First-principles data

At the r²SCAN level, the Pt_{Si}-Al_{Si} associate in diamond cubic silicon (net spin 1 μB at charge 0 and 0 μB at charge -1) (remark: the spin is unsure; such values missed their lab check) shows a FWHM at 0 K of the luminescence from electron capture by a centre of charge 0 of 0.10 eV and a free-to-bound emission linewidth at 0 K (hole capture in charge state -1) of 0.09 eV.